Simulation summary

Calculations on a free-standing (100) film of 8 cation layers cut from tetragonal (P42/nmc) Hf0.5Zr0.5O2 (indexed on a 3.6 × 3.6 × 5.2 Å cell, Hf and Zr in alternate planes, with 5 H2O taken up on each face per 37 Å² cell) with LDA on r²SCAN+rVV10 geometries (remark: not checked against measurements; it may have no barrier to the lower form; some molecules are loosely bound and turn easily; sensitive to the arrangement of H; only metastable) yield an absolute difference in E_vac between the top and bottom surfaces of 0.02 eV.